[HSE06] Ni5PtCu4Ga2 (C2/m) (remark: doubtful: it relaxed to a cell whose proportions differ from the given one's by over 8%): heat of formation = -0.2 eV atom⁻¹
[r2SCAN] MgZnSiS₄ (No. 74): heat of formation = -0.9 eV atom⁻¹
[optB86b-vdW] V2Zn2C (R-3m): heat of formation = -0.3 eV atom⁻¹
[MS-PBEl] Cu₄SnSb (No. 123) (remark: doubtful: it includes the strain energy of another functional's geometry): heat of formation = 0.1 eV atom⁻¹
[PBEsol] Ag₂HgSiS₄ (No. 121): heat of formation = -0.4 eV atom⁻¹
[r2SCAN+D3(BJ)-ATM] Cd5S2SeTe2 (R3m): heat of formation = -0.7 eV atom⁻¹
[SCAN] SrPd₂GeP (No. 107) (remark: doubtful: it includes the strain energy of another functional's geometry): heat of formation = -0.9 eV atom⁻¹
[AM05] In₂AlN₂Sb (No. 156): heat of formation = -0.1 eV atom⁻¹
[rVV10] CaMnAs (No. 129): heat of formation = -0.5 eV atom⁻¹
[PET-OMat-S+D3(BJ) (machine-learned potential)] CsScS₂ (No. 164): heat of formation = -1.8 eV atom⁻¹
[r2SCAN] CsBiTe₂ (No. 160): heat of formation = -0.7 eV atom⁻¹
[PBEsol] Mo₃HfCN₃ (No. 99): heat of formation = -0.6 eV atom⁻¹